Crystal & Case & Theory & Remark & Energy change on adsorption of the intact molecule (negative if bound) [eV] \\
\hline
clean (0001) facet of Ru & dichlorobis(cyclopentadienyl)hafnium adsorbed on a full inhibitor layer of acetylacetone (enol) (bound by Hacac → C5H7O2* + ½ H2; 2.5 per nm²), less one molecule per cell,, 1.57 nm² cell & r2SCAN+rVV10 & not checked against measurements & -1.16 \\
clean (110) facet of W & dichlorodimethylsilane adsorbed, 1.13 nm² cell & optB88-vdW//r2SCAN+rVV10 & not checked against measurements & -0.72 \\
amorphous TiO$_2$ with 4.1 OH/nm² & MoCl5 adsorbed on a full inhibitor layer of acetylacetone (enol) (bound by Hacac + OH* → C5H7O2* + H2O; 2.0 per nm²), less one molecule per cell,, 1.46 nm² cell & rev-vdW-DF2//r2SCAN+rVV10 & not checked against measurements; one patch of a glass that a learned potential made & -1.02 \\
hydroxylated m-ZrO$_2$($\bar{1}$11) slab carrying 4.5 bridging OH per nm² & tetrakis(dimethylamido)hafnium adsorbed on a full inhibitor layer of ethanol (bound by EtOH + OH* → C2H5O* + H2O; 4.5 per nm²), 1.33 nm² cell & optB88-vdW//r2SCAN+rVV10 & not checked against measurements & -0.84 \\
a-Si$_3$N$_4$ surface bearing 4.3 NH$_2$ groups and 4.3 NH groups per nm² & HfCl4 adsorbed on a full inhibitor layer of acetic acid (bound by AcOH + NH2* → C2H3O2* + NH3; 4.3 per nm²), 1.16 nm² cell & rev-vdW-DF2//r2SCAN+rVV10 & not checked against measurements; one patch of a glass that a learned potential made; the slab has a lower form & -1.51 \\
amorphous HfO$_2$ with 6.7 OH/nm² & HfCl4 adsorbed on a full inhibitor layer of butylamine (bound by BuNH2 + OH* → C4H10N* + H2O; 4.2 per nm²), less one molecule per cell,, 1.19 nm² cell & rev-vdW-DF2//r2SCAN+rVV10 & not checked against measurements; includes a rearrangement of the surface; one patch of a glass that a learned potential made & -1.71 \\
bare Mo(110) & Si(NCO)4 adsorbed, 1.12 nm² cell & RPBE//r2SCAN+rVV10 & not checked against measurements & -1.79 \\
amorphous InGaZnO4 with 6.9 OH per nm² & MoO2Cl2 adsorbed on a full inhibitor layer of butanethiol (bound by BuSH + OH* → C4H9S* + H2O; 5.2 per nm²), 1.16 nm² cell & rev-vdW-DF2//r2SCAN+rVV10 & not checked against measurements; one patch of a glass that a learned potential made; the slab has a lower form & -0.36 \\
amorphous SiO$_2$ with 4.1 OH/nm² & MoO2Br2 adsorbed on a full inhibitor layer of bis(dimethylamino)dimethylsilane (bound by SiMe2(NMe2)2 + H* → SiC4H12N* + C2H7N; 2.1 per nm²), 1.45 nm² cell & rev-vdW-DF2//r2SCAN+rVV10 & not checked against measurements; one patch of a glass that a learned potential made; the slab has a lower form & -0.70 \\
bare TiN(100) surface & tricarbonyl(trimethylenemethane)ruthenium adsorbed on a full inhibitor layer of acetic acid (bound by AcOH → C2H3O2* + ½ H2; 5.6 per nm²), less one molecule per cell,, 1.78 nm² cell & optB88-vdW//r2SCAN+rVV10 & not checked against measurements & -1.15 \\
clean (111) facet of Cu & HfI4 adsorbed on a full inhibitor layer of acetic acid (bound by AcOH → C2H3O2* + ½ H2; 6.7 per nm²), 1.48 nm² cell & rev-vdW-DF2//r2SCAN+rVV10 & not checked against measurements & -0.38 \\
amorphous MoO$_3$ with 4.1 OH/nm² (model of the native oxide on Mo) & MoCl5 adsorbed on a full inhibitor layer of 3-hexyne (bound by hexyne + H* → C6H11*; 2.7 per nm²), 1.46 nm² cell & optB88-vdW//r2SCAN+rVV10 & not checked against measurements; one patch of a glass that a learned potential made & -0.95 \\